r2SCAN run on Ir3Ru3W2 (P-6m2) finished: density of states within about 0.2 eV of the Fermi level = 0.442 states/eV per atom
HSE06 run on Cd3Se4Zn (R3m), keeping the Cd3ZnS4 lattice finished: calculated smallest direct gap = 1.873 eV
HSE06 run on Br2CdClRb (P2_1/m), ε_biax = +1.5% in the (001) plane, all other strains zero finished: calculated band gap = 4.2 eV
PET-OMAD-S (machine-learned potential) run on Hg3SeTe4Zn2 (R3m) finished: elastic constant C44 = 13.61 GPa, Poisson's ratio (Hill average) = 0.351, longitudinal speed of sound in a polycrystal = 3.001 km/s, transverse speed of sound in a polycrystal = 1.439 km/s, elastic Debye temperature = 153.7 K
r2SCAN run on Au8Mn3Ti (Immm) finished: volume = 17 Å³ per atom
MACE-MPA-0 (machine-learned potential) run on CdHg5Se2Te4 (Cm) finished: bulk modulus = 37 GPa
HSE06 run on F6InNaZr (P312) finished: volume = 19 Å³ per atom
HLE16 run on K2TiCl2I4 (C2/m), on the lattice of K2HfCl2I4 (remark: doubtful) finished: mean electronic relative permittivity = 3.670, long-wavelength refractive index (mean over directions) = 1.916
HISS run on D03 Fe3Ga (Fm-3m) finished: calculated band gap = 0.0 eV
r2SCAN run on Sr2ScSbO6 (I4/m), +0.8% biaxial strain in the (110) plane finished: static permittivity = 21 [expt.: unstrained Sr2ScSbO6 (tetragonal): static permittivity 12.5 (at 1 MHz)]
PBEsol run on hcp indium (P6_3/mmc) finished: density of states within about 0.4 eV of the Fermi level = 0.468 states/eV per atom, highest zone-centre vibration of the computed cell = 116.1 cm⁻¹
LDA run on Lu2O2Te (P-3m1), ε_biax = +1% in the (10-10) plane, all other strains zero (remark: doubtful: the gap is so narrow that the bands may be crossed or inverted) finished: calculated band gap = 0.1 eV